Calculated properties

compound  symmetry  functional  ideal polarisation reversal field [MV/cm]
MoO3·H2O  P1  a switching path (energies and Berry phases in r2SCAN+D4)  77.4
orthorhombic ZnGeN2  Pna21  a switching path (energies and Berry phases in r2SCAN)  53.6
CsZnCl$_3$  Amm2  a switching path (energies and Berry phases in r2SCAN)  43.4
NaLi2NbSe4  C2/m  a symmetry test for polarity (on r2SCAN+rVV10's structure)  0.0
hexagonal MnH3AsO6  P63  a switching path (energies and Berry phases in r2SCAN+rVV10)  7.6